DFT results

## gas-phase ion-pair dissociation e⁻ + WSCl → WCl⁺ + S⁻ + e⁻
r2SCAN-D4//ωB97X-D3(BJ) results
remark: not checked against measurements
thermochemical threshold energy at 0 K: 11.51 eV

## bixbyite diindium trioxide, interstitial magnesium atom
DFT-HSE06 results
distance from the Mg atom to its nearest neighbour, O (charge +2): 2.10 Å

## the gas-phase protolysis Al(CH3)3 + HCOOH → Al(HCOO)(CH3)2 + CH4
transition-state theory with Eckart tunneling on PBE0-D3(BJ)//ωB97X-D3(BJ) results
remark: the same calculation in ωB97M-V missed its lab check on rates; in ωB97M-V at 300 °C it's limited by collisions, so only an upper bound; overstated, as the saddle lies below the reactants
log10 of the rate constant in cm³ molecule⁻¹ s⁻¹ (100 °C, high-pressure limit): -9.4
log10 of the rate constant in cm³ molecule⁻¹ s⁻¹ (200 °C, high-pressure limit): -9.3
log10 of the rate constant in cm³ molecule⁻¹ s⁻¹ (300 °C, high-pressure limit): -9.3
log10 of the rate constant in cm³ molecule⁻¹ s⁻¹ (400 °C, high-pressure limit): -9.3

## a-InGaZnO4, O atom (bonded to 2 In, 1 Ga and 1 Zn at 1.93 to 2.27 Å) (the lower in coupling of 2 such), defect-free, quenched sample 6
LAK on r2SCAN geometries results
remark: such values missed their lab check; a learned potential made the glass
quadrupole coupling C_Q of ¹⁷O: -2.13 MHz

## the aqueous oxidation of the Ge-Sn bond of GeF3-SnH3 (a cluster model of GeSn) by HO2⁻, 3 further explicit waters, etchant at 1 mol/L
ωB97M-V/SMD//B3LYP-D4 results
remark: this method missed its lab check
Gibbs energy of the reactant complex relative to the separated reactants (25 °C): 55.2 kJ/mol
Gibbs energy of the product complex relative to the separated reactants (25 °C): -415.3 kJ/mol

## gas-phase dissociation VMe⁺ → V + CH3⁺
ωB97M-V//ωB97X-D3(BJ) results
remark: not checked against measurements; a structure keeps a stray imaginary mode; a ground state's spin is unsure
dissociation energy at 0 K: 5.28 eV

## GeS2 (amorphous), reaction Ge-S + H2O → Ge-OH + H-S of one molecule with one Ge-S bond, at one 2.14 Å bond picked for a low transition state and for a low product, with the attacked Ge bonded to 3 S, and the leaving S to 2 Ge at an angle of 100° to the bond
PBE0-D3(BJ) on r2SCAN+rVV10 geometries results
remark: a learned potential made the glass
calculated gap of the cell at Γ (before the molecule comes): 2.79 eV
calculated gap of the cell at Γ (with the molecule beside it, before it reacts): 3.20 eV

## gas-phase dissociation SnH3(SMe) → SnH3 + SMe
ωB97M-V//ωB97X-D3(BJ) results
remark: not checked against measurements
bond dissociation energy at 0 K: 2.88 eV

## β-Si3N4(0001) with 6.0 NH2 and 6.0 NH per nm², reaction N-H* + Hf(NMe2)4 → N-Hf(NMe2)3* + HNMe2 (first ligand exchange), 1.50 nm² cell
RPBE//r2SCAN+rVV10 results
remark: r2SCAN+rVV10 missed its lab check on barriers
activation barrier (from the adsorbed state): 1.36 eV
transition-state energy (relative to the separated reactants): 1.95 eV
reverse barrier (from the adsorbed products): 0.39 eV
overall barrier (largest rise from any state to a later one, desorption included): 1.95 eV

## SiF adsorbate on Ru(0001)
rev-vdW-DF2 results
net Bader charge on the adsorbate: 0.40 e
work function change on adsorption (one adsorbate per 1.02 nm²): 0.23 eV
highest harmonic wavenumber of the adsorbate: 873 cm-1

## atomic N adsorbed on GaN(0001), with NH2 on three in four of the top Ga atoms and NH3 on the rest, coverage 0.95 per nm², reacted: N2H2 (with NH2 from the surface, on Ga)
HSE06-D3//r2SCAN+rVV10 results
remark: not checked against measurements; the slab has an unscreened polarization field; other products may be lower
reactive adsorption energy from the gas (negative if exothermic): -2.58 eV

## bare a-Al2O3 slab, ligand transfer O* + CCl4 → O-CCl3* + Cl*, which hands Cl to a top Al atom (originally bonded to 3 O), 1.11 nm² cell
RPBE//r2SCAN+rVV10 results
remark: not checked against measurements; one patch of a glass that a learned potential made
adsorption energy before reaction (negative if bound): 0.32 eV
reaction energy (from the separated reactants to the product): -1.35 eV